r2SCAN run on interface model 2 of SiO2 on Si(110), Si dangling bond (backed by three Si, a centre of the Pb family) near the interface, 2.2 Å into the Si from interface 2, Fermi level at the VBM of Si, against H2 molecules (remark: one site in one model; not checked against measurements) finished: formation energy of the charge state +1 defect from the hydrogen-passivated site = 1.16 eV, formation energy of the charge state 0 defect from the hydrogen-passivated site = 1.12 eV, formation energy of the charge state -1 defect from the hydrogen-passivated site = 1.69 eV
HSE06 run on HfO2/SiO2 bilayer on Si(110), Si dangling bond (backed by three Si, a centre of the Pb family) near the interface, 0.8 Å into the Si from interface 1, the upper (110) face of Si against SiO2, Fermi level at the VBM of Si, against H2 molecules (remark: one site in one model; not checked against measurements) finished: formation energy of the charge state +1 defect from the hydrogen-passivated site = 0.97 eV, formation energy of the charge state 0 defect from the hydrogen-passivated site = 1.14 eV, formation energy of the charge state -1 defect from the hydrogen-passivated site = 2.04 eV
r2SCAN run on near-interface Si dangling bond with one O and two Si back-bonds at SiO2-covered Si0.75Ge0.25(001) strained to Si, 0.8 Å into the Si0.75Ge0.25 from interface 2, Fermi level at the VBM of Si0.75Ge0.25, against H2 molecules (remark: one site in one model; not checked against measurements) finished: formation energy of the charge state +1 defect from the hydrogen-passivated site = 0.97 eV, formation energy of the charge state 0 defect from the hydrogen-passivated site = 1.03 eV, formation energy of the charge state -1 defect from the hydrogen-passivated site = 1.93 eV